DFT results

* the reaction Si2H6* → 2 SiH3* on Si-terminated NiSi2(111) precovered with 15.6 Si per nm², 1.15 nm² cell: harmonic transition-state theory on optB88-vdW//rev-vdW-DF2 (remark: the same calculation in rev-vdW-DF2 missed its lab check on clean surfaces' barriers) log10 k_fwd (s⁻¹) at 200 °C -0.9, log10 k_fwd (s⁻¹) at 300 °C 1.2, log10 k_fwd (s⁻¹) at 400 °C 2.8, log10 of the reactive sticking probability at 300 °C -10.6
* reaction Ir(MeCp)(chd)* → Ir(cyclo[C(CH2)CHCHCHCH])(chd)* + H* on Ir(100), chd: 1,3-cyclohexadiene: harmonic transition-state theory on r2SCAN+rVV10//rev-vdW-DF2 (remark: the same calculation in rev-vdW-DF2 missed its lab check on barriers; an adsorbate's ring lies on the surface, and has nearly left its metal) log10 k_fwd (s⁻¹) at 200 °C 6.2, log10 k_fwd (s⁻¹) at 300 °C 7.4, log10 k_fwd (s⁻¹) at 400 °C 8.2, log10 of the reverse reaction rate per site in s⁻¹ at unit coverages and 300 °C -8.4
* reaction Ir(acac)(CO)* → Ir(CO)* + acac* on Si-terminated IrSi(011) (axes b < a < c), acac: acetylacetonate: harmonic transition-state theory on r2SCAN+rVV10//rev-vdW-DF2 (remark: the same calculation in rev-vdW-DF2 missed its lab check on barriers; DFT didn't follow the whole path) log10 k_fwd (s⁻¹) at 200 °C 8.8, log10 k_fwd (s⁻¹) at 300 °C 9.7, log10 k_fwd (s⁻¹) at 400 °C 10.4, log10 of the reverse reaction rate per site in s⁻¹ at unit coverages and 300 °C 12.4
* Ni(tmeda)Cl2* + Si* → Ni(tmeda)Cl* + SiCl* on Ni(111), tmeda: tetramethylethylenediamine: harmonic transition-state theory on rev-vdW-DF2 (remark: this method missed its lab check on barriers; the path may rise further; only an estimate, as no saddle converged) log10(kf/s⁻¹) at 200 °C, per site at unit coverages 13.0, log10(kf/s⁻¹) at 300 °C, per site at unit coverages 13.1, log10(kf/s⁻¹) at 400 °C, per site at unit coverages 13.1, log10 of the reverse reaction rate per site in s⁻¹ at unit coverages and 300 °C 3.1
* reaction Rh(acac)(cod)* → Rh(acac)* + cod* on Rh(100), acac: acetylacetonate, cod: 1,5-cyclooctadiene: harmonic transition-state theory on rev-vdW-DF2 (remark: this method missed its lab check on barriers; only an estimate, as no saddle converged) log10 k_fwd (s⁻¹) at 200 °C -5.4, log10 k_fwd (s⁻¹) at 300 °C -1.9, log10 k_fwd (s⁻¹) at 400 °C 0.5, log10 of the reverse reaction rate per site in s⁻¹ at unit coverages and 300 °C -3.1, log10 of the reactive sticking probability at 300 °C 0.0
* reaction Al(dmap)* → Al* + dmap* on Al/Cu-terminated η2-CuAl(001) (axes b < c < a), dmap: 1-dimethylamino-2-propoxide: harmonic transition-state theory on rev-vdW-DF2 (remark: this method missed its lab check on barriers; DFT didn't follow the whole path) log10 k_fwd (s⁻¹) at 200 °C -0.3, log10 k_fwd (s⁻¹) at 300 °C 2.1, log10 k_fwd (s⁻¹) at 400 °C 3.7, log10 of the reverse reaction rate per site in s⁻¹ at unit coverages and 300 °C 4.3
* the reaction MoBr* + H* → Mo* + HBr* on Mo/Si-terminated tetragonal MoSi2(110): harmonic transition-state theory on RPBE//rev-vdW-DF2 (remark: a lower path, on which other bonds change too, may exist) log10(kf/s⁻¹) at 200 °C, per site at unit coverages -10.8, log10(kf/s⁻¹) at 300 °C, per site at unit coverages -6.7, log10(kf/s⁻¹) at 400 °C, per site at unit coverages -3.8, log10 of the reverse reaction rate per site in s⁻¹ at unit coverages and 300 °C 11.0
* reaction CHCHC* → CHC* + CH* on Ni-terminated δ-Ni2Si(100) (axes b < a < c) precovered with 15.3 Si per nm², supercell area of 1.05 nm²: harmonic transition-state theory on r2SCAN+rVV10//rev-vdW-DF2 (remark: the same calculation in rev-vdW-DF2 missed its lab check on clean surfaces' barriers; the surface itself rearranges) log10 k_fwd (s⁻¹) at 200 °C -9.8, log10 k_fwd (s⁻¹) at 300 °C -5.8, log10 k_fwd (s⁻¹) at 400 °C -2.9, log10 of the reverse reaction rate per site in s⁻¹ at unit coverages and 300 °C -7.3
* reaction Al(acac)(CH3)2* → Al(CH3)2* + acac* on Al/Cu-terminated θ-CuAl2(101), acac: acetylacetonate: harmonic transition-state theory on rev-vdW-DF2 (remark: this method missed its lab check on barriers; the barrier may be far too high, as the path may not begin at the reactant's lowest pose; DFT didn't follow the whole path) log10 k_fwd (s⁻¹) at 200 °C 6.2, log10 k_fwd (s⁻¹) at 300 °C 7.6, log10 k_fwd (s⁻¹) at 400 °C 8.6, log10 of the reverse reaction rate per site in s⁻¹ at unit coverages and 300 °C 7.7, log10 of the reactive sticking probability at 300 °C -2.5
* reaction AlH3(N(CH3)3)* → AlH3* + N(CH3)3* on Al/Sc-terminated Al3Sc(111) precovered with 2.5 acac per nm², 2.03 nm² cell, acac: acetylacetonate: harmonic transition-state theory on RPBE//rev-vdW-DF2 (remark: it may split as it lands; the barrier may be too high, as the path starts above the reactants' lowest state; may be too fast, as any rise to the separated fragments isn't counted; the reactant is unbound in this method, so this means little) log10 k_fwd (s⁻¹) at 200 °C 7.7, log10 k_fwd (s⁻¹) at 300 °C 8.6, log10 k_fwd (s⁻¹) at 400 °C 9.3
* NbSi2(10-12) surface reaction SiHCl3* → SiCl3* + H* (Si-terminated slab, 13.7 at./nm² of preadsorbed Si), supercell area of 1.53 nm²: harmonic transition-state theory on RPBE//rev-vdW-DF2 (remark: the layer has a lower arrangement that the search missed; the surface itself rearranges; may be too fast, as any rise to the separated fragments isn't counted; the reactant is unbound in this method, so this means little) log10 k_fwd (s⁻¹) at 200 °C 5.2, log10 k_fwd (s⁻¹) at 300 °C 6.4, log10 k_fwd (s⁻¹) at 400 °C 7.2
* fluorine loss from adsorbed PF3 (PF3* → PF2* + F*) on the Ni/Si-terminated NiSi(010) slab with bulk axes b < a < c: harmonic transition-state theory on rev-vdW-DF2 (remark: this method missed its lab check on barriers) log10 k_fwd (s⁻¹) at 200 °C 7.8, log10 k_fwd (s⁻¹) at 300 °C 8.7, log10 k_fwd (s⁻¹) at 400 °C 9.2, log10 of the reverse reaction rate per site in s⁻¹ at unit coverages and 300 °C -0.7, log10 of the reactive sticking probability at 300 °C -0.1
* reaction AlCl* → Al* + Cl* on Al-terminated D023-ZrAl3(110): harmonic transition-state theory on r2SCAN+rVV10//rev-vdW-DF2 (remark: the same calculation in rev-vdW-DF2 missed its lab check on barriers) log10 k_fwd (s⁻¹) at 200 °C 7.9, log10 k_fwd (s⁻¹) at 300 °C 8.7, log10 k_fwd (s⁻¹) at 400 °C 9.2, log10 of the reverse reaction rate per site in s⁻¹ at unit coverages and 300 °C 6.5, log10 of the reactive sticking probability at 300 °C 0.0
* reaction Ti(cyclo[CCHCHCHCH])(N(CH3)2)3* → Ti(N(CH3)2)3* + cyclo[CCHCHCHCH]* on Si/Ti-terminated C54-TiSi2(131) (axes a < b < c): harmonic transition-state theory on rev-vdW-DF2 (remark: this method missed its lab check on barriers; an adsorbate's ring lies on the surface, and has nearly left its metal; the barrier may be too low, as DFT didn't follow the whole path) log10 k_fwd (s⁻¹) at 200 °C 8.1, log10 k_fwd (s⁻¹) at 300 °C 9.1, log10 k_fwd (s⁻¹) at 400 °C 9.8
* *SiF2 → *SiF + *F on the Co/Si-terminated CoSi2(110) facet: harmonic transition-state theory on r2SCAN+rVV10//rev-vdW-DF2 (remark: the same calculation in rev-vdW-DF2 missed its lab check on barriers) log10 k_fwd (s⁻¹) at 200 °C 4.3, log10 k_fwd (s⁻¹) at 300 °C 5.7, log10 k_fwd (s⁻¹) at 400 °C 6.7, log10 of the reverse reaction rate per site in s⁻¹ at unit coverages and 300 °C 3.4, log10 of the reactive sticking probability at 300 °C 0.0
* MoOF4* → MoF4* + O* on Mo(110) already carrying 10.7 × 10¹⁴ F adatoms/cm², supercell area of 1.12 nm²: harmonic transition-state theory on RPBE//rev-vdW-DF2 (remark: the layer rearranges into a higher form than its reference, and a lower one may exist; an adsorbed state may be short-lived; the layer has a lower arrangement that the search missed; the barrier may be far too high, as the top wasn't joined to the reactant; no saddle, as the path falls straight to the products; may be too fast, as any rise to the separated fragments isn't counted) log10 k_fwd (s⁻¹) at 200 °C 7.2, log10 k_fwd (s⁻¹) at 300 °C 8.2, log10 k_fwd (s⁻¹) at 400 °C 8.9
* Al(CH3)2F_ads → Al(CH3)2_ads + F_ads on aluminum-terminated NiAl(100): harmonic transition-state theory on optB88-vdW//rev-vdW-DF2 (remark: the same calculation in rev-vdW-DF2 missed its lab check on barriers) log10 k_fwd (s⁻¹) at 200 °C 8.9, log10 k_fwd (s⁻¹) at 300 °C 9.7, log10 k_fwd (s⁻¹) at 400 °C 10.3, log10 of the reverse reaction rate per site in s⁻¹ at unit coverages and 300 °C 8.6, log10 of the reactive sticking probability at 300 °C 0.0
* reaction Ru(CO)4* → Ru(CO)3* + CO* on Ru/Si-terminated CsCl-type RuSi(110) precovered with 4.1 CO per nm², supercell area of 0.97 nm²: harmonic transition-state theory on r2SCAN+rVV10//rev-vdW-DF2 (remark: the same calculation in rev-vdW-DF2 missed its lab check on clean surfaces' barriers; it may split as it lands; the barrier may be too high, as the path starts above the reactants' lowest state; the saddle has no imaginary mode on a rigid slab; may be too fast, as any rise to the separated fragments isn't counted) log10 k_fwd (s⁻¹) at 200 °C 8.8, log10 k_fwd (s⁻¹) at 300 °C 9.4, log10 k_fwd (s⁻¹) at 400 °C 9.9
* the reaction Ru(chd)(CO)3* → Ru(chd)(CO)2* + CO* on Ru(0001) precovered with 3.8 CO per nm², 1.59 nm² cell, chd: 1,3-cyclohexadiene: harmonic transition-state theory on optB88-vdW//rev-vdW-DF2 (remark: the same calculation in rev-vdW-DF2 missed its lab check on clean surfaces' barriers; may be too fast, as any rise to the separated fragments isn't counted) log10 k_fwd (s⁻¹) at 200 °C 12.9, log10 k_fwd (s⁻¹) at 300 °C 13.0, log10 k_fwd (s⁻¹) at 400 °C 13.1, log10(reaction probability per collision from the gas) at 300 °C, site blocking by the layer ignored 0.0
* reaction Ta(NH2)Cp(CO)3* → Ta(NH2)Cp(CO)2* + CO* on N-terminated ε-TaN(10-11): harmonic transition-state theory on rev-vdW-DF2 (remark: this method missed its lab check on barriers; no saddle was found on the path) log10 k_fwd (s⁻¹) at 200 °C 12.2, log10 k_fwd (s⁻¹) at 300 °C 12.6, log10 k_fwd (s⁻¹) at 400 °C 12.9, log10 of the reverse reaction rate per site in s⁻¹ at unit coverages and 300 °C 0.0
* the reaction C2* → 2 C* on Si/Ti-terminated Ti5Si3(0001): harmonic transition-state theory on optB88-vdW//rev-vdW-DF2 (remark: the same calculation in rev-vdW-DF2 missed its lab check on barriers; the program warned about an electronic state; an adsorbed atom has sunk below the surface) log10 k_fwd (s⁻¹) at 200 °C 9.8, log10 k_fwd (s⁻¹) at 300 °C 10.4, log10 k_fwd (s⁻¹) at 400 °C 10.8, log10 of the reverse reaction rate per site in s⁻¹ at unit coverages and 300 °C -21.8
* the reaction Ni(iPr-dad)2* → Ni(CH3CH(CH3)NCHCHNC(CH3)CH3)(iPr-dad)* + H* on Al-terminated Ni2Al3(10-11), iPr-dad: 1,4-diisopropyl-1,4-diazabutadiene: harmonic transition-state theory on RPBE//rev-vdW-DF2 (remark: a reactant or product has no intact minimum) log10 k_fwd (s⁻¹) at 200 °C 2.0, log10 k_fwd (s⁻¹) at 300 °C 3.7, log10 k_fwd (s⁻¹) at 400 °C 4.9, log10 of the reactive sticking probability at 300 °C -15.2
* Ti–Cl bond cleavage in TiCl* on Al-terminated Al3Ti(110) precovered to 5.7 Al(CH3) per nm², supercell area of 1.4 nm²: harmonic transition-state theory on rev-vdW-DF2 (remark: this method missed its lab check on clean surfaces' barriers; the layer has a lower arrangement that the search missed; the search may have missed a lower arrangement of the layer; no saddle, and the path may rise further) log10 k_fwd (s⁻¹) at 200 °C 2.0, log10 k_fwd (s⁻¹) at 300 °C 3.8, log10 k_fwd (s⁻¹) at 400 °C 5.1
* reaction Hf(MeCp)(CH3)* → Hf(CH3)* + (MeCp)* on Hf/N-terminated HfN(100): harmonic transition-state theory on optB88-vdW//rev-vdW-DF2 (remark: the same calculation in rev-vdW-DF2 missed its lab check on barriers; DFT didn't follow the whole path) log10 k_fwd (s⁻¹) at 200 °C -3.6, log10 k_fwd (s⁻¹) at 300 °C -0.8, log10 k_fwd (s⁻¹) at 400 °C 1.2, log10 of the reverse reaction rate per site in s⁻¹ at unit coverages and 300 °C 8.9